DFT results

r²SCAN gives Ca solute in intermetallic RuAl in Pm-3m (element-rich limits at μi = μi(pure element) or where a vacancy formation energy reaches zero, other compounds neglected) (remark: this method missed its lab check; this route is in doubt) a Ru-rich equilibrium activation enthalpy of diffusion via V_Ru, with its most stable site as the zero of energy of 3.68 eV, an activation energy for Al-vacancy-mediated diffusion at equilibrium under Ru-rich conditions, referenced to the most stable site of 5.44 eV, an activation energy for Ru-vacancy-mediated diffusion at equilibrium under Al-rich conditions, referenced to the most stable site of 2.20 eV and an Al-rich equilibrium activation enthalpy of diffusion via V_Al, with its most stable site as the zero of energy of 9.66 eV.

r²SCAN gives Hf solute in ruthenium silicide RuSi in Pm-3m (element-rich limits at μi = μi(pure element) or where a vacancy formation energy reaches zero, other compounds neglected) (remark: this method missed its lab check; may not be converged with the cell's size; this route is in doubt) a Ru-rich equilibrium activation enthalpy of diffusion via V_Ru, with its most stable site as the zero of energy of 6.10 eV and an activation energy for Ru-vacancy-mediated diffusion at equilibrium under Si-rich conditions, referenced to the most stable site of 5.29 eV.